{"formula": "Cs2AgAlF6", "sg": "Fm-3m", "xc": "r2SCAN+rVV10", "enthalpy of formation [eV per atom]": -3.1}